- triclinic Co₃OF₅ in P1̄: r2SCAN+U m* of holes at 3° from the normal to (100) 6.2 mₑ, hole mass 7° off [011̄] 37 mₑ
- orthorhombic RbBi₃O₄Br₂ in Amm2: r²SCAN effective mass of holes in the b direction 1.1 mₑ, hole effective mass along the c axis 3.0 mₑ, hole effective mass along a 11 mₑ
- monoclinic Rb₃Y₂InS₆ in C2/m: r2SCAN+rVV10 hole effective mass along a 1.3 mₑ, effective mass of holes in the b direction 1.3 mₑ, out-of-plane hole effective mass (⊥ ab) 5.2 mₑ
- triclinic C₁₅H₁₃ClN₂S in P1̄: r2SCAN+rVV10 hole mass 5° off [101̄] 3.4 mₑ, hole effective mass mh* at 20° from the b* axis 12 mₑ
- monoclinic Cu₃Ti₂Ta₂O₁₂ in C2/m: r²SCAN hole effective mass mh* at 3° from [001] 1.9 mₑ, m* of holes at 3° from the normal to (100) 3.4 mₑ, effective mass of holes in the b direction 4.6 mₑ
- monoclinic Mg₅P₈ in C2/m: r²SCAN effective mass of holes in the b direction 0.40 mₑ, m* of holes at 4° from the normal to (100) 0.47 mₑ, hole effective mass mh* at 4° from [001] 2.0 mₑ
- orthorhombic CsEuSiS₄ in P2₁2₁2₁: r2SCAN+rVV10 effective mass of holes in the b direction 0.55 mₑ, hole effective mass along a 25 mₑ
- orthorhombic C₈H₄N₄O₂Pb in C222₁: r2SCAN+rVV10 hole effective mass along the c axis 0.99 mₑ, hole effective mass along a 13 mₑ, effective mass of holes in the b direction 43 mₑ
- PdF4 in P2/c: r2SCAN+rVV10 hole effective mass at 3 degrees from the crystallographic a direction 3.5 mₑ, effective mass of holes in the b direction 4.0 mₑ, effective hole mass along a direction tilted 3° from the normal to the a–b plane 5.8 mₑ
- C13H13BrO4S in P-1: r2SCAN+rVV10 hole mass 21° off [101̄] 1.8 mₑ, hole mass 12° off [101] 5.7 mₑ, hole effective mass mh* at 3° from the b* axis 27 mₑ
- Ra2SbI in R-3m: r2SCAN+rVV10 in-plane (ab) hole effective mass 2.2 mₑ, hole effective mass along the c axis 8.7 mₑ
- Rb5OIBr2 in Immm: r2SCAN+rVV10 hole effective mass along a 0.48 mₑ
- orthorhombic ordered K₀.₇₅Li₀.₂₅Si in Pnma: r²SCAN effective mass of holes in the b direction 0.92 mₑ, hole effective mass along the c axis 5.5 mₑ, hole effective mass along a 8.0 mₑ
- C15H16N2O2 in P-1: r2SCAN+rVV10 hole mass 10° off [11̄0] 10 mₑ, hole mass 16° off [111̄] 29 mₑ
- triclinic CaMn₂(P₂O₇)₂ in P1: r2SCAN+U m* of holes at 21° from the normal to (100) 12 mₑ, hole effective mass mh* at 10° from [001] 19 mₑ
- Cs2AgMgF6 in P4/mmm: r²SCAN in-plane (ab) hole effective mass 1.8 mₑ, hole effective mass along the c axis 33 mₑ